DFT results

1. orthorhombic HfV₂P (Cmcm, #63), neutral vacancy on the phosphorus sublattice, 24-atom host supercell: MS-B86bl density of states within about 0.4 eV of the Fermi level 0.711 states/eV per atom
2. cubic HfTiMn₄ (F4̄3m, #216), neutral manganese-on-hafnium antisite, 24-atom host supercell: MS2 (remark: doubtful) density of states within about 0.4 eV of the Fermi level 0.672 states/eV per atom, spin polarisation near the Fermi level 7.98 %, net spin moment of the cell 18.03 μB, largest spin moment on one atom 3.531 μB
3. orthorhombic IrNi₅ (Amm2, #38): DFT-r2SCAN density of states within about 0.4 eV of the Fermi level 1.295 states/eV per atom, spin polarisation near the Fermi level -63.37 %, largest spin moment on one atom 0.857 μB
4. In2Se (P63/mmc): optB88-vdW (remark: doubtful) density of states within about 0.4 eV of the Fermi level 0.248 states/eV per atom
5. Y2Ir3PdGa4 (P-4m2), neutral Ga vacancy (site 1 of 3), 30-atom cell: DFT-PBEsol density of states within about 0.4 eV of the Fermi level 0.509 states/eV per atom
6. rhombohedral Ca₅Y₃S₈ (R3̄m, #166), substitutional lead impurity at the calcium site (site 1 of 3), 1 of 10 replaced: SOGGA11 density of states within about 0.4 eV of the Fermi level 0.276 states/eV per atom
7. TaNbMo2P4 (P3m1), Cl substituting for P (site 3 of 8), 12.5% Cl: DFT (LDA) density of states within about 0.4 eV of the Fermi level 0.482 states/eV per atom
8. orthorhombic ZrMo₂ReS₈ (Pmm2, #25), substitutional indium impurity at the molybdenum site (site 2 of 2), 1 of 4 replaced: BEEF-vdW density of states within about 0.4 eV of the Fermi level 0.447 states/eV per atom
9. Sr4AuZn3 (Pmm2), neutral Zn vacancy (site 3 of 3), 32-atom cell: DFT-r2SCAN density of states within about 0.4 eV of the Fermi level 0.760 states/eV per atom
10. B2 VRu (Pm-3m): r²SCAN+rVV10 (remark: doubtful: the cells may be in different spin or electronic states, so their differences needn't come from the stated change) density of states within about 0.4 eV of the Fermi level 1.517 states/eV per atom
11. hexagonal TaNbN₂ (P6̄2m, #189), neutral vacancy on the tantalum sublattice (site 2 of 2), 36-atom host supercell: DFT-HSE06 density of states within about 0.4 eV of the Fermi level 0.117 states/eV per atom
12. rhombohedral Zr₂WTi₂C₅ (R3m, #160), substitutional tantalum impurity at the zirconium site (site 1 of 2), 1 of 8 replaced: DFT-HSE06 density of states within about 0.4 eV of the Fermi level 0.197 states/eV per atom
13. tetragonal Cr₄Al₁₃Si₄ (I4̄m2, #119), substitutional arsenic impurity at the silicon site, 1 of 8 replaced: DFT-PBEsol density of states within about 0.4 eV of the Fermi level 0.393 states/eV per atom, spin polarisation near the Fermi level 1.30 %, net spin moment of the cell 2.082 μB, largest spin moment on one atom 0.228 μB
14. USAs (P4/nmm), neutral S vacancy, 24-atom cell: rVV10 density of states within about 0.4 eV of the Fermi level 1.554 states/eV per atom, spin polarisation near the Fermi level 67.55 %, net spin moment of the cell 19.13 μB, largest spin moment on one atom 2.026 μB
15. tetragonal Ti₂TaNi₂Al₅ (P4/mbm, #127), neutral aluminum-on-titanium antisite, 40-atom host supercell: DFT-r2SCAN density of states within about 0.4 eV of the Fermi level 0.575 states/eV per atom
16. cubic Ba₄Cu₃O₆Se (Im3̄m, #229), neutral vacancy on the copper sublattice, 28-atom host supercell: r²SCAN+rVV10 (remark: doubtful: the average over energy may be far from the value at the Fermi level itself, and can even change the other way) density of states within about 0.4 eV of the Fermi level 0.298 states/eV per atom